DFT results

1. orthorhombic BiCrO3 (bismuth chromite) (Pnma): r2SCAN+U magnetic moment per atom 0.00 μB/atom [measured: BiCrO3 (C2/c): saturation moment per atom = 0.01 μB (in a saturating field, approximate weak net moment of antiferromagnet, below 120 K)]
2. tetragonal SrCu2(BO3)2 (strontium copper borate) (I-42m): DFT (r2SCAN) magnetic moment per atom 0.00 μB/atom